With r2SCAN+rVV10, we obtain for SnSe(100) (Pnma) deposited on SrNiF6(11-20) a work of separation of 0.996 J/m², a shortest distance across of 1.97 Å and an interface dipole of -3.04 eV.
With HSE06 + SOC, we obtain for the In0.8125Ga0.1875As/In0.5Al0.5As heterojunction grown on InAs(001) an electron barrier from the first layer into the second of 0.597 eV, a hole barrier from the first layer into the second of 0.168 eV, a calculated first layer's gap of 0.262 eV and a calculated second layer's gap of 1.03 eV.
Calculations on AuI(001) covered by TaSi2(0001) with r2SCAN+rVV10 with HSE06 band edges (remark: this method failed a lab check: a barrier's change between two metals on one substrate) yield an electron barrier of 1.54 eV and a hole barrier of 0.564 eV.
With r2SCAN+rVV10, we obtain for I4/m Ta4N5(001) on Fm-3m CaO(100) a shortest distance across of 2.41 Å and an interface dipole of 1.71 eV.
With HSE06 + SOC, we obtain for the Ge/Al0.5625Ga0.4375As0.875Sb0.125 heterojunction grown on GaAs(110) a hole barrier from the first layer into the second of 0.699 eV, a calculated first layer's gap of 0.711 eV and a calculated second layer's gap of 1.62 eV.
Calculations on HfSiO4(100) deposited on InP(110) with r2SCAN+rVV10 yield a work of separation of 0.944 J/m², a shortest distance across of 2.24 Å and an interface dipole of 0.265 eV.
With r2SCAN, we obtain for SrSi4N6 in #8 a net moment of 0.00 μB/atom.
With r2SCAN+rVV10 with HSE06 band edges, we obtain for a TiO2(100) (P42/mnm)/AlTaO4(001) stack, lattice match 2 a valence offset (film less substrate) of 0.636 eV and a conduction offset (film less substrate) of -0.972 eV.